Relaxed structures from a DFT study of these cases:
- an O vacancy with added H near the interface of SiO2 on the polar faces of 4H-SiC
- an O vacancy near the interface of SiO2 on the polar faces of 4H-SiC

They can include metastable forms and reference structures, such as a clean host or a free molecule. Learned potentials proposed many of the starting structures, and made any amorphous part.

A periodic cell (C91H9O62Si120, charge +3), relaxed in r2SCAN:
282
Lattice="11.0972 0 0 -0.4268 11.089 0 -0.8096 0.6209 25.9901" pbc="T T T"
C 4.055 4.639 0.5
C 3.174 7.632 0.619
C 7.957 1.045 0.715
C 4.915 1.643 0.655
C 0.961 5.295 0.699
C 6.162 6.865 0.692
C 8.283 9.022 0.711
C 2.314 10.564 0.747
C 10.849 0.112 0.757
C 1.879 2.388 0.751
C 10.006 3.049 0.769
C 7.024 3.889 0.765
C 9.187 6.057 0.789
C 0.188 8.291 0.791
C 5.298 9.821 0.775
Si 3.614 2.91 1.236
Si 2.752 5.868 1.16
Si 6.581 2.179 1.34
Si 5.731 5.136 1.286
Si 4.875 8.092 1.326
Si 1.898 8.828 1.335
Si 7.026 10.325 1.257
Si 1.454 0.666 1.37
Si 0.591 3.577 1.375
Si 8.728 4.312 1.38
Si -0.227 6.602 1.43
Si 7.847 7.331 1.354
Si 9.982 9.505 1.376
Si 4.023 11.048 1.357
Si 9.627 1.366 1.486
C 2.748 5.845 3.114
C 6.595 2.149 3.225
C 3.617 2.901 3.159
C 5.728 5.111 3.186
C 7.88 7.315 3.229
C 4.88 8.072 3.209
C 1.907 8.808 3.223
C 7.037 10.312 3.179
C 4.034 11.037 3.235
C 1.469 0.671 3.251
C 9.602 1.389 3.321
C 0.616 3.611 3.252
C 8.735 4.356 3.251
C -0.22 6.571 3.275
C 10.005 9.522 3.254
Si 5.305 3.39 3.836
Si 2.337 4.131 3.815
Si 4.447 6.344 3.816
Si 1.499 7.08 3.846
Si 6.589 8.576 3.831
Si 6.168 0.431 3.856
Si 3.182 1.183 3.852
Si 0.208 1.898 3.914
Si 8.296 2.634 3.884
Si 10.441 4.846 3.884
Si 7.435 5.594 3.851
Si 9.581 7.811 3.887
Si 3.606 9.311 3.861
Si 0.621 10.033 3.876
Si 8.725 10.755 3.892
C 6.175 0.416 5.747
C 5.317 3.379 5.734
C 2.346 4.127 5.726
C 7.446 5.596 5.74
C 4.457 6.343 5.718
C 1.498 7.075 5.738
C 6.596 8.566 5.727
C 3.188 1.173 5.752
C 0.204 1.899 5.787
C 8.301 2.632 5.763
C 10.446 4.851 5.761
C 9.591 7.808 5.764
C 3.612 9.304 5.752
C 0.627 10.032 5.768
C 8.73 10.755 5.772
Si 1.488 0.668 6.4
Si 9.586 1.396 6.385
Si 6.592 2.135 6.375
Si 3.618 2.891 6.381
Si 0.644 3.628 6.378
Si 8.734 4.359 6.371
Si 5.736 5.107 6.356
Si 2.768 5.842 6.377
Si -0.208 6.577 6.369
Si 7.873 7.326 6.36
Si 4.892 8.065 6.366
Si 1.914 8.798 6.386
Si 10.019 9.532 6.398
Si 7.024 10.277 6.392
Si 4.043 11.025 6.386
C 8.737 4.36 8.247
C 5.734 5.112 8.236
C -0.205 6.586 8.243
C 7.872 7.337 8.233
C 1.484 0.675 8.288
C 9.582 1.395 8.257
C 6.587 2.129 8.256
C 3.619 2.89 8.278
C 0.649 3.633 8.255
C 2.765 5.846 8.271
C 4.895 8.066 8.257
C 1.913 8.802 8.273
C 10.017 9.539 8.28
C 7.022 10.283 8.281
C 4.041 11.025 8.28
Si 7.001 3.856 8.841
Si 9.174 6.115 8.829
Si 7.882 0.918 8.92
Si 4.891 1.655 8.938
Si 1.918 2.403 8.925
Si 10.048 3.108 8.857
Si 4.043 4.611 8.915
Si 1.063 5.349 8.911
Si 6.177 6.829 8.882
Si 3.198 7.568 8.912
Si 0.208 8.303 8.905
Si 8.306 9.048 8.908
Si 5.32 9.786 8.916
Si 2.34 10.525 8.914
Si -0.655 11.268 8.912
C 10.061 3.097 10.719
C 6.993 3.847 10.692
C 9.175 6.122 10.676
C 7.883 0.926 10.829
C 1.915 2.417 10.827
C 4.048 4.617 10.817
C 1.062 5.349 10.816
C 6.183 6.827 10.77
C 3.202 7.574 10.812
C 0.203 8.301 10.794
C 8.304 9.051 10.804
C 5.321 9.79 10.814
C 2.334 10.531 10.799
C -0.662 11.279 10.8
C 4.887 1.659 10.864
Si 8.736 4.363 11.112
Si 1.476 0.684 11.41
Si 5.779 5.098 11.393
Si -0.248 6.568 11.409
Si 7.891 7.303 11.393
Si 4.919 8.061 11.439
Si 1.905 8.808 11.423
Si 10.02 9.55 11.411
Si 9.588 1.43 11.464
Si 6.609 2.166 11.467
Si 3.606 2.916 11.5
Si 0.612 3.635 11.464
Si 2.771 5.854 11.454
Si 7.023 10.287 11.453
Si 4.03 11.006 11.468
C 8.753 4.335 12.836
C 1.481 0.688 13.267
C 5.83 5.079 13.273
C -0.267 6.538 13.31
C 7.921 7.268 13.283
C 4.953 8.046 13.35
C 1.898 8.806 13.302
C 10.032 9.562 13.281
C 7.024 10.284 13.349
C 9.586 1.451 13.437
C 6.624 2.171 13.414
C 0.578 3.641 13.414
C 2.796 5.869 13.353
C 4.029 10.984 13.382
C 3.59 2.935 13.456
Si 7.647 5.442 13.812
Si 3.174 1.161 13.934
Si 8.362 2.883 13.9
Si 10.204 4.802 13.87
Si 4.565 6.308 13.903
Si 1.438 7.082 13.91
Si 9.611 7.816 13.861
Si 0.634 10.055 13.899
Si 6.158 0.423 13.986
Si 0.222 1.894 13.979
Si 5.35 3.419 13.974
Si 6.676 8.518 13.959
Si 3.607 9.204 13.974
Si 8.736 10.773 13.955
Si 2.255 4.218 14.059
C 8.726 4.413 15.165
H 1.299 7.168 15.359
O 4.787 6.193 15.538
O 9.55 7.936 15.49
O 5.933 0.409 15.622
O 2.972 1.069 15.57
O 0.404 1.707 15.646
O 5.486 3.633 15.61
O 6.987 8.538 15.593
O 3.548 8.845 15.579
O 0.698 10.25 15.551
O 8.724 10.497 15.584
O 2.006 4.551 15.675
Si 8.482 8.978 16.148
Si 1.519 0.62 16.169
H 8.708 4.461 16.251
Si 5.194 4.951 16.509
H 10.126 1.692 17
Si 3.333 8.204 17.048
Si 2.412 5.201 17.119
Si 6.066 0.519 17.2
O 2.448 6.841 17.162
O 3.893 4.637 17.417
O 7.026 1.736 17.577
O 6.302 5.325 17.62
O 8.734 8.891 17.715
O 1.759 0.583 17.782
O 9.67 1.338 17.774
O 4.718 7.945 17.837
O 6.085 10.208 17.829
O 2.672 9.462 17.855
O 4.505 0.902 18.004
O 1.547 4.589 18.344
Si 8.4 2.065 18.425
Si 2.593 10.928 18.447
O 8.65 3.671 18.5
O 8.972 6.383 18.693
Si 5.67 8.902 18.718
Si 8.489 7.907 18.972
O 5.551 3.386 19.149
Si 5.895 4.986 19.189
O 6.886 7.993 19.222
Si 4.579 2.162 19.289
O 3.045 2.595 19.388
Si 8.687 4.982 19.47
Si 1.904 3.726 19.681
H 4.8 5.775 19.739
O 8.121 1.383 19.857
O 4.924 9.535 19.998
H -0.126 10.365 19.963
O 7.206 5.132 20.117
O 2.729 10.873 20.058
O 0.561 2.979 20.179
O 9.256 8.502 20.241
O 5.195 1.209 20.422
O 9.775 4.77 20.63
Si 4.243 10.783 20.742
O 2.45 4.67 20.898
Si 10.057 9.735 20.918
Si -0.492 3.548 21.292
Si 8.628 1.139 21.366
O 9.012 10.839 21.484
O 9.603 2.379 21.737
O 1.041 6.705 21.757
O -0.199 9.065 22.135
Si 1.641 5.259 22.185
O 7.325 1.059 22.334
O 4.607 10.63 22.29
O 0.414 4.207 22.486
Si 0.2 7.65 22.768
O 9.959 6.806 23.193
Si 5.645 11.55 23.166
O 2.514 5.521 23.523
O 5.171 1.542 23.899
O 8.821 4.461 24.087
O 1.149 7.904 24.066
O 4.106 3.708 24.222
O 9.748 2.024 24.317
O 5.077 5.995 24.308
O 3.946 8.2 24.264
O 6.69 8.244 24.276
O 2.389 10.128 24.322
O 8.724 10.352 24.349
O -0.007 11.235 24.323
O 2.581 1.611 24.375
Si 9.577 5.877 24.443
O 6.183 10.666 24.385
Si 3.675 5.186 24.599
Si 4.031 2.224 24.771
Si 5.324 7.519 24.807
Si 2.447 8.571 24.753
Si 7.336 9.654 24.849
Si 1.49 11.324 24.89
Si 9.631 11.619 24.88
Si 8.787 3.121 25.03
O 7.426 2.147 25.321
O -0.112 5.689 25.282
O 8.55 6.767 25.354
H 0.991 3.021 25.645
H 6.247 4.494 25.66
H -0.642 8.868 25.685
H 4.45 10.449 25.674

A periodic cell (C91H9O62Si120, charge +2, net moment 1 μB), relaxed in r2SCAN:
282
Lattice="11.0972 0 0 -0.4268 11.089 0 -0.8096 0.6209 25.9901" pbc="T T T"
C 4.052 4.622 0.502
C 4.907 1.627 0.645
C 3.173 7.607 0.639
C 7.961 1.01 0.726
C 0.966 5.28 0.723
C 6.156 6.842 0.694
C 8.277 8.999 0.704
C 2.299 10.532 0.746
C 10.853 0.082 0.762
C 1.88 2.367 0.753
C 10.013 3.03 0.779
C 7.029 3.867 0.758
C 9.175 6.04 0.812
C 0.178 8.262 0.799
C 5.297 9.798 0.775
Si 3.613 2.893 1.247
Si 2.748 5.832 1.18
Si 6.592 2.156 1.332
Si 5.735 5.108 1.291
Si 4.881 8.066 1.341
Si 7.03 10.297 1.276
Si 1.459 0.655 1.384
Si 0.602 3.563 1.389
Si 8.729 4.295 1.391
Si -0.233 6.556 1.437
Si 7.85 7.292 1.36
Si 1.887 8.783 1.354
Si 9.98 9.463 1.391
Si 4.035 11.028 1.363
Si 9.622 1.352 1.502
C 2.748 5.827 3.121
C 1.467 0.651 3.249
C 6.594 2.132 3.216
C 3.616 2.886 3.159
C 5.729 5.094 3.185
C 7.875 7.301 3.232
C 4.88 8.056 3.213
C 1.903 8.789 3.227
C 7.034 10.293 3.185
C 4.029 11.02 3.23
C 9.603 1.37 3.324
C 0.617 3.593 3.258
C 8.734 4.337 3.256
C -0.224 6.554 3.283
C 10 9.504 3.256
Si 5.311 3.371 3.837
Si 2.339 4.112 3.824
Si 4.45 6.324 3.821
Si 6.593 8.553 3.839
Si 6.171 0.413 3.854
Si 3.184 1.166 3.855
Si 0.21 1.882 3.92
Si 8.296 2.616 3.887
Si 10.443 4.827 3.892
Si 7.438 5.576 3.854
Si 1.495 7.054 3.852
Si 9.581 7.785 3.89
Si 3.607 9.29 3.863
Si 0.619 10.011 3.881
Si 8.725 10.734 3.898
C 6.173 0.406 5.742
C 5.317 3.368 5.732
C 2.345 4.115 5.728
C 7.446 5.584 5.739
C 4.458 6.331 5.72
C 1.496 7.063 5.74
C 6.595 8.554 5.731
C 3.186 1.162 5.75
C 0.204 1.886 5.788
C 8.3 2.619 5.762
C 10.445 4.838 5.765
C 9.589 7.797 5.765
C 3.611 9.293 5.751
C 0.624 10.02 5.768
C 8.728 10.744 5.772
Si 1.485 0.659 6.4
Si 9.582 1.385 6.384
Si 6.589 2.127 6.372
Si 3.617 2.883 6.38
Si 0.643 3.619 6.378
Si 8.731 4.35 6.371
Si 5.734 5.099 6.355
Si 2.767 5.834 6.377
Si -0.212 6.568 6.37
Si 7.87 7.317 6.36
Si 4.889 8.056 6.365
Si 1.911 8.788 6.385
Si 10.014 9.521 6.397
Si 7.02 10.268 6.39
Si 4.04 11.016 6.384
C 8.738 4.353 8.246
C 5.735 5.104 8.235
C -0.205 6.579 8.243
C 7.873 7.328 8.233
C 1.485 0.667 8.286
C 9.583 1.388 8.255
C 6.589 2.122 8.253
C 3.62 2.882 8.276
C 0.651 3.624 8.253
C 2.766 5.838 8.271
C 4.895 8.059 8.257
C 1.913 8.794 8.271
C 10.018 9.531 8.279
C 7.023 10.276 8.279
C 4.041 11.018 8.277
Si 10.047 3.104 8.848
Si 7.001 3.853 8.835
Si 9.172 6.11 8.825
Si 7.88 0.914 8.911
Si 4.891 1.651 8.929
Si 1.917 2.399 8.917
Si 4.042 4.607 8.907
Si 1.061 5.344 8.904
Si 6.176 6.824 8.876
Si 3.196 7.564 8.905
Si 0.206 8.298 8.899
Si 8.304 9.043 8.902
Si 5.318 9.782 8.908
Si 2.338 10.52 8.907
Si -0.657 11.263 8.904
C 10.062 3.097 10.711
C 6.997 3.845 10.69
C 9.177 6.12 10.675
C 7.885 0.923 10.824
C 1.917 2.413 10.824
C 4.05 4.614 10.814
C 1.063 5.347 10.813
C 6.185 6.824 10.768
C 3.204 7.572 10.809
C 0.205 8.298 10.793
C 8.306 9.048 10.801
C 5.323 9.787 10.81
C 2.336 10.528 10.797
C -0.66 11.276 10.797
C 4.89 1.656 10.86
Si 8.744 4.356 11.104
Si 1.48 0.679 11.399
Si 9.594 1.427 11.444
Si 0.616 3.63 11.449
Si 5.784 5.093 11.382
Si 2.775 5.849 11.439
Si -0.243 6.564 11.398
Si 7.896 7.299 11.384
Si 4.924 8.056 11.426
Si 1.91 8.803 11.413
Si 10.025 9.546 11.399
Si 7.027 10.284 11.44
Si 6.614 2.162 11.451
Si 3.61 2.91 11.485
Si 4.035 11.003 11.454
C 8.751 4.344 12.83
C 1.483 0.689 13.264
C 5.829 5.083 13.27
C 2.798 5.872 13.345
C -0.264 6.541 13.308
C 7.921 7.273 13.284
C 4.955 8.05 13.344
C 1.902 8.808 13.3
C 10.033 9.565 13.276
C 7.025 10.289 13.344
C 9.589 1.457 13.424
C 6.626 2.176 13.406
C 0.58 3.644 13.411
C 4.033 10.988 13.377
C 3.592 2.936 13.452
Si 7.65 5.445 13.801
Si 3.177 1.163 13.922
Si 8.367 2.885 13.884
Si 10.207 4.803 13.857
Si 4.566 6.311 13.886
Si 1.443 7.082 13.899
Si 9.614 7.818 13.852
Si 6.68 8.523 13.949
Si 0.637 10.054 13.888
Si 8.741 10.782 13.932
Si 6.163 0.43 13.969
Si 0.223 1.897 13.963
Si 5.352 3.421 13.959
Si 2.261 4.22 14.041
Si 3.614 9.21 13.958
C 8.732 4.412 15.157
H 1.314 7.165 15.352
O 4.781 6.202 15.532
O 9.553 7.948 15.487
O 0.702 10.249 15.548
O 5.939 0.431 15.617
O 2.974 1.073 15.566
O 0.396 1.707 15.64
O 5.484 3.634 15.605
O 6.991 8.559 15.592
O 3.572 8.87 15.575
O 8.731 10.521 15.57
O 2.027 4.564 15.668
Si 1.517 0.624 16.15
Si 8.491 9.003 16.124
H 8.717 4.459 16.243
Si 5.198 4.957 16.489
H 10.111 1.683 16.967
Si 3.373 8.227 17.037
Si 2.432 5.225 17.098
Si 6.069 0.571 17.185
O 2.491 6.865 17.17
O 3.907 4.648 17.421
O 7.02 1.795 17.57
O 6.307 5.344 17.603
O 8.749 8.945 17.699
O 1.757 0.592 17.771
O 9.665 1.386 17.772
O 4.764 7.984 17.839
O 2.719 9.486 17.858
O 6.094 10.276 17.85
O 4.502 0.954 18.002
O 1.549 4.629 18.326
Si 8.399 2.124 18.405
Si 2.602 10.956 18.428
O 8.657 3.729 18.492
O 8.982 6.45 18.685
Si 5.69 8.96 18.724
Si 8.521 7.979 18.957
O 5.553 3.426 19.17
Si 5.891 5.027 19.169
Si 4.572 2.206 19.285
O 6.929 8.096 19.266
O 3.041 2.65 19.412
Si 8.684 5.045 19.449
Si 1.899 3.788 19.671
H 4.803 5.826 19.717
O 8.114 1.467 19.854
O 4.93 9.576 20.009
O 2.725 10.911 20.046
O 7.205 5.195 20.096
O 0.555 3.046 20.184
O 9.357 8.58 20.206
O 5.189 1.251 20.419
O 9.775 4.851 20.614
Si 4.235 10.827 20.735
O 2.428 4.767 20.874
Si -0.499 3.632 21.285
Si 8.622 1.239 21.357
O 9.114 10.988 21.44
Si 9.22 9.379 21.607
O 9.578 2.483 21.749
O 1.012 6.803 21.776
Si 1.638 5.343 22.175
O 7.329 1.082 22.33
O 4.584 10.684 22.289
O -0.414 9.113 22.39
O 0.413 4.287 22.475
Si 0.146 7.634 22.855
O 9.927 6.747 23.205
Si 5.641 11.581 23.168
O 2.518 5.602 23.505
H -0.118 10.392 23.533
O 5.182 1.582 23.911
O 8.829 4.414 24.082
O 1.101 7.895 24.13
O 3.966 3.69 24.177
O 9.835 2.014 24.322
O 5.07 5.954 24.309
O 3.927 8.151 24.268
O 6.655 8.233 24.264
O 2.352 10.059 24.287
O 8.704 10.35 24.331
O -0.028 11.094 24.254
O 2.567 1.547 24.352
O 6.18 10.664 24.358
Si 9.563 5.832 24.485
Si 3.643 5.184 24.607
Si 4.006 2.223 24.776
Si 5.315 7.477 24.824
Si 2.445 8.511 24.798
Si 7.298 9.629 24.86
Si 1.555 11.269 24.934
Si 9.549 11.618 24.934
Si 8.82 3.098 25.05
O 7.505 2.063 25.308
O -0.112 5.641 25.282
O 8.515 6.725 25.348
H 0.989 3.014 25.649
H 6.259 4.487 25.653
H -0.658 8.82 25.697
H 4.462 10.425 25.673

A periodic cell (C91H9O62Si120, charge +1), relaxed in r2SCAN:
282
Lattice="11.0972 0 0 -0.4268 11.089 0 -0.8096 0.6209 25.9901" pbc="T T T"
C 4.054 4.627 0.511
C 3.174 7.618 0.648
C 7.961 1.024 0.737
C 4.917 1.632 0.662
C 0.969 5.288 0.731
C 6.152 6.849 0.714
C 8.283 9.008 0.707
C 10.859 0.102 0.777
C 1.883 2.373 0.766
C 10.011 3.04 0.787
C 7.03 3.877 0.775
C 9.18 6.051 0.818
C 0.184 8.276 0.808
C 5.302 9.805 0.784
C 2.313 10.546 0.762
Si 3.617 2.895 1.25
Si 2.751 5.842 1.18
Si 6.595 2.163 1.346
Si 5.736 5.117 1.301
Si 4.881 8.076 1.347
Si 7.037 10.304 1.268
Si 1.462 0.655 1.391
Si 0.602 3.568 1.39
Si 8.733 4.304 1.393
Si -0.228 6.572 1.437
Si 7.853 7.307 1.357
Si 1.893 8.806 1.355
Si 9.984 9.485 1.385
Si 4.033 11.032 1.367
Si 9.631 1.355 1.501
C 2.751 5.835 3.128
C 6.596 2.142 3.232
C 3.619 2.893 3.169
C 5.729 5.101 3.197
C 7.878 7.309 3.237
C 4.881 8.065 3.224
C 1.906 8.798 3.237
C 7.037 10.302 3.189
C 4.035 11.028 3.242
C 1.472 0.661 3.265
C 9.604 1.379 3.332
C 0.619 3.601 3.265
C 8.736 4.347 3.263
C -0.22 6.563 3.288
C 10.003 9.513 3.262
Si 5.312 3.378 3.843
Si 2.34 4.119 3.825
Si 4.451 6.333 3.825
Si 6.596 8.563 3.838
Si 6.175 0.42 3.858
Si 3.187 1.172 3.86
Si 0.212 1.889 3.922
Si 8.299 2.624 3.89
Si 10.445 4.836 3.892
Si 7.44 5.586 3.856
Si 1.497 7.064 3.853
Si 9.584 7.796 3.889
Si 3.609 9.299 3.868
Si 0.62 10.019 3.884
Si 8.728 10.742 3.898
C 5.317 3.375 5.742
C 2.346 4.122 5.734
C 7.447 5.591 5.746
C 4.458 6.338 5.727
C 1.497 7.07 5.746
C 6.596 8.561 5.736
C 6.175 0.412 5.751
C 3.188 1.169 5.76
C 0.204 1.894 5.795
C 8.301 2.627 5.77
C 10.446 4.846 5.77
C 9.59 7.804 5.77
C 3.612 9.3 5.76
C 0.625 10.026 5.775
C 8.729 10.751 5.778
Si 1.485 0.666 6.402
Si 9.583 1.392 6.386
Si 6.59 2.134 6.375
Si 3.617 2.89 6.383
Si 0.643 3.626 6.38
Si 8.732 4.357 6.373
Si 5.735 5.106 6.357
Si 2.767 5.841 6.379
Si -0.212 6.575 6.37
Si 7.871 7.324 6.361
Si 4.89 8.063 6.367
Si 1.911 8.795 6.387
Si 10.015 9.528 6.398
Si 7.021 10.274 6.392
Si 4.042 11.024 6.387
C 5.735 5.11 8.24
C -0.205 6.584 8.247
C 7.872 7.334 8.237
C 1.485 0.673 8.291
C 9.583 1.393 8.26
C 6.588 2.128 8.259
C 3.62 2.888 8.283
C 0.65 3.63 8.258
C 8.738 4.359 8.251
C 2.766 5.844 8.276
C 4.895 8.065 8.262
C 1.913 8.8 8.277
C 10.018 9.537 8.284
C 7.023 10.282 8.284
C 4.041 11.024 8.283
Si 7 3.858 8.838
Si 9.171 6.116 8.827
Si 7.88 0.92 8.914
Si 4.89 1.657 8.932
Si 1.916 2.405 8.919
Si 10.046 3.109 8.851
Si 4.042 4.613 8.91
Si 1.06 5.35 8.905
Si 6.175 6.83 8.878
Si 3.195 7.569 8.907
Si 0.205 8.304 8.9
Si 8.304 9.049 8.903
Si 5.318 9.788 8.911
Si 2.337 10.526 8.909
Si -0.658 11.268 8.906
C 10.06 3.101 10.715
C 6.995 3.85 10.693
C 9.175 6.124 10.678
C 7.884 0.928 10.829
C 1.915 2.418 10.828
C 4.048 4.619 10.818
C 1.061 5.351 10.816
C 6.183 6.829 10.771
C 3.202 7.576 10.812
C 0.203 8.303 10.795
C 8.304 9.053 10.804
C 5.321 9.792 10.813
C 2.334 10.532 10.799
C -0.662 11.28 10.8
C 4.888 1.661 10.864
Si 8.742 4.36 11.106
Si 1.478 0.684 11.401
Si 9.592 1.431 11.448
Si 5.783 5.097 11.384
Si 2.773 5.854 11.442
Si -0.245 6.568 11.399
Si 7.894 7.303 11.385
Si 4.922 8.061 11.429
Si 1.907 8.807 11.413
Si 10.023 9.55 11.401
Si 7.025 10.288 11.442
Si 6.612 2.167 11.454
Si 3.608 2.915 11.488
Si 0.614 3.634 11.451
Si 4.033 11.007 11.456
C 8.748 4.346 12.832
C 1.48 0.693 13.265
C 5.827 5.087 13.272
C 2.794 5.875 13.347
C -0.268 6.544 13.307
C 7.918 7.276 13.283
C 4.952 8.054 13.347
C 1.897 8.811 13.299
C 10.031 9.568 13.277
C 7.023 10.291 13.345
C 9.586 1.459 13.431
C 6.623 2.179 13.41
C 0.576 3.647 13.413
C 4.029 10.991 13.377
C 3.589 2.94 13.453
Si 7.647 5.449 13.802
Si 3.174 1.166 13.924
Si 8.364 2.889 13.888
Si 10.204 4.806 13.859
Si 4.563 6.315 13.889
Si 1.439 7.086 13.899
Si 9.611 7.821 13.852
Si 0.633 10.059 13.89
Si 8.737 10.782 13.939
Si 6.159 0.431 13.971
Si 0.221 1.9 13.967
Si 5.349 3.425 13.962
Si 2.257 4.223 14.044
Si 6.677 8.526 13.951
Si 3.608 9.213 13.959
C 8.728 4.418 15.159
H 1.305 7.17 15.35
O 4.777 6.205 15.531
O 9.551 7.947 15.484
O 0.7 10.254 15.549
O 5.932 0.425 15.613
O 2.972 1.076 15.566
O 0.398 1.711 15.642
O 5.476 3.639 15.606
O 6.99 8.554 15.59
O 3.552 8.868 15.572
O 8.726 10.514 15.572
O 2.018 4.562 15.669
Si 8.488 8.995 16.135
Si 1.517 0.627 16.157
H 8.713 4.466 16.244
Si 5.193 4.963 16.494
H 10.106 1.682 16.985
Si 3.343 8.226 17.036
Si 2.42 5.222 17.104
Si 6.071 0.555 17.184
O 2.461 6.862 17.162
O 3.899 4.657 17.419
O 7.024 1.779 17.556
O 6.306 5.344 17.6
O 8.749 8.929 17.7
O 1.76 0.598 17.775
O 9.659 1.369 17.782
O 4.73 7.976 17.827
O 6.092 10.251 17.829
O 2.686 9.483 17.852
O 4.506 0.938 17.994
O 1.548 4.615 18.33
Si 8.394 2.122 18.41
Si 2.597 10.951 18.437
O 8.665 3.728 18.45
O 8.998 6.429 18.663
Si 5.685 8.934 18.705
Si 8.523 7.957 18.967
O 5.557 3.42 19.15
Si 5.912 5.018 19.17
O 6.905 8.026 19.194
Si 4.585 2.193 19.279
O 3.053 2.636 19.392
Si 8.709 5.029 19.432
Si 1.907 3.765 19.671
H 4.824 5.812 19.726
O 8.081 1.517 19.863
O 4.934 9.563 19.988
O 2.737 10.899 20.048
O 7.23 5.17 20.088
O 0.573 3.011 20.178
O 9.28 8.56 20.235
O 5.2 1.237 20.407
O 9.798 4.809 20.592
Si 4.254 10.812 20.733
O 2.445 4.735 20.874
Si -0.487 3.589 21.281
Si 8.625 1.203 21.351
O 9.05 10.931 21.36
Si 8.734 9.3 21.64
O 9.599 2.442 21.746
O 1.035 6.766 21.775
Si 1.651 5.304 22.179
O 7.321 1.107 22.33
O -0.395 9.064 22.319
O 4.605 10.667 22.281
O 0.426 4.251 22.467
Si 0.175 7.601 22.855
H -0.155 9.839 22.864
O 9.96 6.72 23.204
Si 5.658 11.569 23.169
O 2.526 5.556 23.511
O 5.179 1.553 23.912
O 8.817 4.426 24.098
O 1.13 7.894 24.119
O 4.038 3.692 24.209
O 9.8 2.026 24.336
O 5.072 5.97 24.324
O 3.93 8.165 24.281
O 6.661 8.226 24.309
O 2.367 10.092 24.321
O -0.005 11.173 24.31
O 2.584 1.572 24.378
O 8.731 10.372 24.375
O 6.194 10.658 24.362
Si 9.572 5.831 24.493
Si 3.66 5.177 24.618
Si 4.024 2.213 24.788
Si 5.314 7.492 24.842
Si 2.451 8.548 24.805
Si 7.335 9.635 24.841
Si 1.496 11.297 24.92
Si 9.643 11.624 24.919
Si 8.803 3.099 25.056
O 7.459 2.112 25.326
O -0.101 5.638 25.291
O 8.542 6.742 25.356
H 0.994 3.007 25.661
H 6.254 4.49 25.67
H -0.648 8.851 25.704
H 4.459 10.433 25.682
